uncovered (111) face of iridium, surface Ir atom (bonded to 9 Ir, and to N of the adsorbate; 0.1 Å above the adsorbate-free surface's top heavy atom) beside reacted SiH2(NMe2)2 (split into C4H12N2Si (on Ir) and 2 × H (on Ir)), coverage 0.98 × 10¹⁴ cm⁻² by RPBE ΔSCF on r2SCAN+rVV10 geometries (remark: its lab check passed, but had no case like this; other products may be lower) => Ir 4f7/2 binding energy (referenced to the Fermi level, calibrated to one measured line) 60.68 eV, XPS chemical shift of Ir 4f7/2 from the substrate component -0.13 eV